Formula; System; Functional; Remark; Result
m-Hf0.5Zr0.5O2 (-111) slab in vacuum (P21/c, 6 cation layers); alternating Hf/Zr planes, (2×1) surface cell, no adsorbates; one-shot HSE06 on r2SCAN+rVV10 orbitals and geometries; "not checked against measurements; the k-mesh can miss a band edge"; E_vac − E_CBM(bulk) averaged over both faces 2.50 eV
a free-standing (011) film of 10 cation layers cut from monoclinic (P21/c) HfO2; bare; r2SCAN+rVV10; "not checked against measurements; the k-mesh can miss a band edge"; E_vac − E_CBM(bulk) averaged over both faces 1.81 eV
m-ZrO2 (011) slab in vacuum (P21/c, 3 cation layers); bare surfaces; r2SCAN+rVV10; "not checked against measurements; the k-mesh can miss a band edge"; "bulk-referenced EA on the higher-vacuum-level side of the slab 2.93 eV; depth of the bulk conduction band minimum below vacuum on the lower-vacuum-level side 2.29 eV"